Calculated properties

Compound; System; Method; Remark; Result
In-Zn-O in the amorphous phase (In:Zn at. ratio 2:1); "In atom (bonded to 5 O; 3.36 Å from the defect) at interstitial H (charge +1; as a hydroxyl; nearest metals In at 2.6 Å, In at 2.6 Å, In at 2.9 Å, In at 3.4 Å and In at 3.5 Å)"; r2SCAN; "such values missed their lab check, which had only other elements; a learned potential made the glass; the sign means little, as η is near 1"; "quadrupole coupling constant C_Q of ¹¹⁵In -141 MHz; EFG asymmetry parameter η 0.91"
In-Zn-O in the amorphous phase (In:Zn at. ratio 1:2); In atom (bonded to 6 O at 2.15 to 2.30 Å), defect-free, melt-quenched sample 3; r2SCAN; "such values missed their lab check, which had only other elements; a learned potential made the glass"; "quadrupole coupling constant C_Q of ¹¹⁵In 113 MHz; EFG asymmetry parameter η 0.73"
amorphous In-Ga-Zn oxide (In:Ga:Zn = 5:1:6); In atom (bonded to 5 O at 2.09 to 2.18 Å), defect-free, quenched sample 5; HSE06 on r2SCAN geometries; "such values missed their lab check, which had only other elements; a learned potential made the glass"; quadrupole coupling constant C_Q of ¹¹⁵In 193 MHz
In-Ga-O in the amorphous phase (In:Ga at. ratio 2:1); "In atom (with a share of the trapped electrons; neighbours O at 2.05, 2.25 and 2.35 Å; H at 2.23 Å; nearest metal In at 2.91 Å; 1.71 Å from the defect) at an O vacancy with one H 2.6 Å away (charge -1; as H on metal; the missing O was bonded to 3 In and 1 Ga; the metals nearest to the vacant site are In at 1.7 Å, Ga at 2.2 Å, In at 2.2 Å, Ga at 2.5 Å and Ga at 3.5 Å)"; r2SCAN; "such values missed their lab check, which had only other elements; a learned potential made the glass; metals trap two of the electrons, and in HSE06 such forms are almost never as stable as charge +1"; "quadrupole coupling constant C_Q of ¹¹⁵In -435 MHz; EFG asymmetry parameter η 0.79"
amorphous indium gallium zinc oxide with an atomic ratio of In:Ga:Zn = 10:1:1; In atom (bonded to 6 O at 2.08 to 2.26 Å), defect-free, melt-quenched sample 5; HSE06 on r2SCAN geometries; "such values missed their lab check, which had only other elements; a learned potential made the glass"; quadrupole coupling constant C_Q of ¹¹⁵In -195 MHz
In-Ga-O in the amorphous phase (In:Ga at. ratio 1:1); "In atom (bonded to 5 O; 3.60 Å from the defect) at two interstitial H from a split H2 (charge 0; as one H on metal and a hydroxyl; the metals nearest to either H are In at 1.8 Å, Ga at 2.3 Å, In at 2.7 Å, In at 2.7 Å and In at 2.8 Å)"; r2SCAN; "such values missed their lab check, which had only other elements; a learned potential made the glass"; "quadrupole coupling constant C_Q of ¹¹⁵In -424 MHz; EFG asymmetry parameter η 0.60"
In-Zn-O in the amorphous phase (In:Zn at. ratio 5:1); In atom (bonded to 5 O at 2.09 to 2.25 Å), defect-free, melt-quenched sample 6; r2SCAN; "such values missed their lab check, which had only other elements; a learned potential made the glass"; "quadrupole coupling constant C_Q of ¹¹⁵In 249 MHz; EFG asymmetry parameter η 0.34"
amorphous indium gallium zinc oxide with an atomic ratio of In:Ga:Zn = 3:1:1; "In atom (bonded to 5 O and 1 H; to 5 O without the defect; 2.22 Å from the defect) at an O vacancy with one H 2.9 Å away (charge -1; as H on metal; the missing O was bonded to 2 In, 1 Ga and 1 Zn; the metals nearest to the vacant site are Ga at 1.4 Å, In at 2.0 Å, In at 2.2 Å, Zn at 2.4 Å and Ga at 3.2 Å)"; LAK on r2SCAN geometries; "such values missed their lab check, which had only other elements; a learned potential made the glass; the structure isn't a minimum in HSE06; it may ionize in a larger cell; metals trap two of the electrons, and in HSE06 such forms are almost never as stable as charge +1"; quadrupole coupling constant C_Q of ¹¹⁵In 237 MHz